| Crystal | System | Method | Remark | Result |
|---|---|---|---|---|
| parallel heterobilayer of HfSe$_{2}$ on GaSe with AbbA CaB stacking | atomic planes listed from the bottom, A/B/C for anions, layers strained to share one in-plane unit cell | rev-vdW-DF2 | not checked against measurements | Δφ (electrostatic potential in vacuum, above minus below) 40.5 mV; wavenumber of the rigid-layer shear mode 10.6 cm-1; ω$_{LBM}$ (rigid layers) 25.0 cm-1 |
| monolayer of SnS$_{2}$ stacked on an identically oriented ZrS$_{2}$ monolayer in the AbC BcA arrangement | atomic planes listed from the bottom, A/B/C for anions, layers strained to share one in-plane unit cell | rev-vdW-DF2 | not checked against measurements | Δφ (electrostatic potential in vacuum, above minus below) -71.4 mV; wavenumber of the rigid-layer shear mode 14.7 cm-1; ω$_{LBM}$ (rigid layers) 36.0 cm-1 |
| monolayer H-WSTe (S–W–Te, S side down) stacked on monolayer MoSe$_{2}$ in the AbA CbC configuration | atomic planes listed from the bottom, A/B/C for anions, layers strained to share one in-plane unit cell | rev-vdW-DF2 | not checked against measurements | Δφ (electrostatic potential in vacuum, above minus below) 1346.2 mV; wavenumber of the rigid-layer shear mode 14.4 cm-1; ω$_{LBM}$ (rigid layers) 26.0 cm-1 |
| polar AbA BcB configuration of parallel bilayer WSe$_{2}$ | biaxial strain ε = -4%, site order: bottom to top, uppercase = anion | HSE06-D3(BJ) on r2SCAN+rVV10 geometries | not checked against measurements | Δφ (electrostatic potential in vacuum, above minus below) -31.7 mV |
| bilayer of MoSSe (Se-Mo-S from the bottom) on WSe2 in AbA AcA stacking | atomic planes listed from the bottom, A/B/C for anions, layers strained to share one in-plane unit cell | rev-vdW-DF2 | not checked against measurements | Δφ (electrostatic potential in vacuum, above minus below) -753.1 mV |
| antiparallel bilayer of MoSe2 on WSe2 in AbA AcA stacking | atomic planes listed from the bottom, A/B/C for anions, layers strained to share one in-plane unit cell | rev-vdW-DF2 | not checked against measurements | Δφ (electrostatic potential in vacuum, above minus below) -20.2 mV |
| bilayer van der Waals heterostructure of ZrS$_{2}$ on H-MoTe$_{2}$ in the antiparallel AbA BaC configuration | atomic planes listed from the bottom, A/B/C for anions, layers strained to share one in-plane unit cell | optB86b-vdW | not checked against measurements; rough, as the gap is nearly or fully closed | Δφ (electrostatic potential in vacuum, above minus below) -444.2 mV; wavenumber of the rigid-layer shear mode 14.0 cm-1; ω$_{LBM}$ (rigid layers) 33.3 cm-1 |
| antiparallel bilayer of WSi2N4 on MoSi2N4 in AbBcBbA CbBaBbC stacking | atomic planes listed from the bottom, A/B/C for anions, layers strained to share one in-plane unit cell | HSE06-D3(BJ) on r2SCAN+rVV10 geometries | not checked against measurements | Δφ (electrostatic potential in vacuum, above minus below) 0.1 mV |
| a parallel bilayer of GaSe-type AlTe on InSe in AbbA BccB stacking | sites lettered from the bottom, anions in capitals, strained to a common lattice | rev-vdW-DF2 | not checked against measurements | Δφ (electrostatic potential in vacuum, above minus below) 151.2 mV; wavenumber of the rigid-layer shear mode 13.3 cm-1; ω$_{LBM}$ (rigid layers) 24.1 cm-1 |
| parallel bilayer of boron phosphide on WS2 in AbA Ca stacking | atomic planes listed from the bottom, A/B/C for anions, layers strained to share one in-plane unit cell | rev-vdW-DF2 | not checked against measurements | Δφ (electrostatic potential in vacuum, above minus below) 167.1 mV; ω$_{LBM}$ (rigid layers) 51.5 cm-1 |
| 2L InSe in the parallel AbbA BccB structure | biaxial strain ε = +2%, site order: bottom to top, uppercase = anion | rev-vdW-DF2 | not checked against measurements | Δφ (electrostatic potential in vacuum, above minus below) 3.5 mV; wavenumber of the rigid-layer shear mode 13.6 cm-1; ω$_{LBM}$ (rigid layers) 23.3 cm-1; electrostatic potential offset Δφ of the upper layer relative to the lower (averaged over atomic positions) 1.9 mV |
| 8L WS$_{2}$ (AbA BcB CaC AbA BcB CaC AbA BcB stacking) | stacking listed bottom to top, anions in uppercase | HSE06-D3(BJ) on r2SCAN+rVV10 geometries | not checked against measurements | Δφ (electrostatic potential in vacuum, above minus below) -344.2 mV; out-of-plane 2D polarization (positive upward) -3.048 pC/m |
| antiparallel bilayer of H-WTe2 on H-MoTe2 in AbA CbC stacking | atomic planes listed from the bottom, A/B/C for anions, layers strained to share one in-plane unit cell | rev-vdW-DF2 | not checked against measurements | Δφ (electrostatic potential in vacuum, above minus below) 41.2 mV; wavenumber of the rigid-layer shear mode 9.0 cm-1; ω$_{LBM}$ (rigid layers) 20.9 cm-1 |
| polar AbA BcB configuration of parallel bilayer MoS$_{2}$ | P = 8 GPa along the layer normal, ABC notation starting at the bottom, uppercase for anion sites | HSE06-D3(BJ) on r2SCAN+rVV10 geometries | not checked against measurements | Δφ (electrostatic potential in vacuum, above minus below) -135.4 mV |
| bilayer of α-In2Se3-type Ga2S3 (fourfold side down) in AbBcA CbBaC stacking | stacking listed bottom to top, anions in uppercase | rev-vdW-DF2 | not checked against measurements | Δφ (electrostatic potential in vacuum, above minus below) -2777.6 mV; wavenumber of the rigid-layer shear mode 15.6 cm-1; ω$_{LBM}$ (rigid layers) 28.5 cm-1 |
| bilayer of GaSe-type In2SSe (Se-In-In-S from the bottom) on InSe in AbbA CbbC stacking | atomic planes listed from the bottom, A/B/C for anions, layers strained to share one in-plane unit cell | optB86b-vdW | not checked against measurements | Δφ (electrostatic potential in vacuum, above minus below) -231.4 mV; wavenumber of the rigid-layer shear mode 14.0 cm-1; ω$_{LBM}$ (rigid layers) 22.8 cm-1 |
| bilayer of α-In2Se3 (fourfold side down) in AbBcA BaAcB stacking | stacking listed bottom to top, anions in uppercase | rev-vdW-DF2 | not checked against measurements; rough, as the gap is nearly or fully closed; a layer's own planes slip at some shifts, so it may keep its form only by symmetry | Δφ (electrostatic potential in vacuum, above minus below) -1884.5 mV; wavenumber of the rigid-layer shear mode 12.5 cm-1; ω$_{LBM}$ (rigid layers) 21.9 cm-1 |
| bilayer of H-MoSTe (S-Mo-Te from the bottom) on MoSe2 midway between AbA BcB and AbA CaC stacking | atomic planes listed from the bottom, A/B/C for anions, layers strained to share one in-plane unit cell | optB86b-vdW | not checked against measurements | Δφ (electrostatic potential in vacuum, above minus below) 1366.4 mV |
| bilayer of WSSe (Se-W-S from the bottom) on MoSSe (S-Mo-Se from the bottom) in AbA CaC stacking | atomic planes listed from the bottom, A/B/C for anions, layers strained to share one in-plane unit cell | rev-vdW-DF2 | not checked against measurements | Δφ (electrostatic potential in vacuum, above minus below) 97.9 mV; wavenumber of the rigid-layer shear mode 17.1 cm-1; ω$_{LBM}$ (rigid layers) 29.4 cm-1 |
| a bilayer of PtSSe (S-Pt-Se from the bottom) on H-MoTe2 in AbA AbC stacking | sites lettered from the bottom, anions in capitals, strained to a common lattice | rev-vdW-DF2 | not checked against measurements | Δφ (electrostatic potential in vacuum, above minus below) 493.7 mV |
| 5-layer stack of BN in Ab Bc Ca Ac Cb stacking | stacking listed bottom to top, anions in uppercase | HSE06-D3(BJ) on r2SCAN+rVV10 geometries | not checked against measurements | Δφ (electrostatic potential in vacuum, above minus below) 346.4 mV; out-of-plane 2D polarization (positive upward) 3.067 pC/m |
| multilayer MoSe$_{2}$ (N = 4 layers) in AbA/BcB/CaC/AbA registry | stacking listed bottom to top, anions in uppercase | HSE06-D3(BJ) on r2SCAN+rVV10 geometries | not checked against measurements | Δφ (electrostatic potential in vacuum, above minus below) -143.1 mV; out-of-plane 2D polarization (positive upward) -1.267 pC/m |
| antiparallel bilayer of MgCl2 on H-MoTe2 midway between AbA BaC and AbA CbA stacking | atomic planes listed from the bottom, A/B/C for anions, layers strained to share one in-plane unit cell | optB86b-vdW | not checked against measurements | Δφ (electrostatic potential in vacuum, above minus below) 163.4 mV |
| stack of α-In2Se3-type Ga2Se3 (fourfold side down), α-In2Se3-type Ga2Se3 (fourfold side up) and α-In2Se3-type Ga2Se3 (fourfold side down) (bottom to top) in AbBcA BcAaB AbBcA stacking | stacking listed bottom to top, anions in uppercase | HSE06-D3(BJ) on r2SCAN+rVV10 geometries | not checked against measurements | Δφ (electrostatic potential in vacuum, above minus below) -1329.6 mV; out-of-plane 2D polarization (positive upward) -11.773 pC/m |